1. Sc₂Ge₂O₇(111̄) [#11]: r2SCAN+rVV10 specific surface energy 1.2 J m-2
2. Sn₄In₂NiSc₂(151) [#65], spin polarization neglected: r2SCAN+rVV10 specific surface energy 1.1 J m-2
3. IrCo [#187]: DFT-r2SCAN maximum on-site magnetic moment 2.16 Bohr magnetons, saturation magnetic polarisation Js 1.18 T, abs(P(EF)) 43 %, ferromagnetic stabilization energy relative to the lowest competing magnetic order 48 meV per magnetic atom
4. Ti7RuAl24 [P4/mmm], (001) surface: DFT-r2SCAN specific surface energy 1.8 J m-2